Task: estimate the vdW-DF2 result for Y5AgSe8 (I-4).
Answer: effective mass of electrons 1.11 m_e

Task: estimate the DFT (r2SCAN) result for Ba2TiSnO6 (P4/mmm) (+1.8% shear strain between [001] and [110]).
Answer: effective mass of electrons 0.39 m_e